DFT results

Bi2SiO5 (space group Aem2)
functional: DFT-r2SCAN
volume per atom: 13.8 A^3/atom

YbNiGa4 (space group Cmcm)
functional: DFT-r2SCAN
magnetization M: 0.00 μ_B/atom

Zr2B2C (space group R-3m, no. 166)
functional: DFT-PBE
magnetization M: 0.00 μ_B/atom

CsSnVO4 (space group P3m1, no. 156)
functional: r2SCAN+rVV10
volume per atom: 21.5 A^3/atom

CaHg2 (space group P6/mmm, no. 191)
functional: phonons alone in PBEsol, at 300 K
300 K mean free path of conduction electrons: 6.1 nm

Ca2AsI (space group R-3m, no. 166)
functional: rev-vdW-DF2
ρ_calc: 3.86 g/cm3
decomposition energy (negative if stable): -35 meV atom⁻¹

Ta2CN (space group R-3m)
functional: DFT-r2SCAN
fraction of incident solar radiation absorbed by a flat surface: 32 %
localised surface plasmon Q factor (−ε1/ε2) for 633 nm light: 0.21
reflectance (633 nm): 68 %
visible light transmission (VLT) at 10 nm film thickness: 23 %
reflectance difference between polarizations at 633 nm: 17 points
Ep,mid/Ep,max of the three principal plasma energies: 1

Rb2TlPo6 (space group I4/mmm, no. 139)
functional: r2SCAN+rVV10
fraction of incident solar radiation absorbed by a flat surface: 33 %
localised surface plasmon Q factor (−ε1/ε2) for 633 nm light: 5.67
reflectance (633 nm): 70 %
visible light transmission (VLT) at 10 nm film thickness: 82 %
reflectance difference between polarizations at 633 nm: 74 points

Y2AlSi2 (space group Immm)
functional: DFT-r2SCAN
signed spin polarisation of the current (majority +, minority −): 0.0 %

BaCuSbSe3 (space group Cmcm)
functional: a calculation of effective masses (r2SCAN on HSE06's structure, without spin-orbit coupling)
conduction-band density of states effective mass: 1.26 m0
electron effective mass in the heaviest direction: 3.68 m0
DOS effective mass md* for holes: 0.49 m0
minimum energy spacing between the highest and second-highest valence bands near the band edge: 0.47 eV

ScIrC (space group P213, no. 198)
functional: DFT-r2SCAN
formation energy: -0.55 eV per atom

PbSb (space group Pm-3m, no. 221)
functional: DFT-r2SCAN
volume per atom: 29.4 A^3/atom